Computed values

With r2SCAN+rVV10, we obtain for trigonal KBaSrPt (space group P3m1, no. 156) a net magnetic moment of 0.00 μB/atom.

Calculations on Ti2CCl2 (space group R-3m) with rev-vdW-DF2 yield a net magnetic moment of 0.00 μB/atom.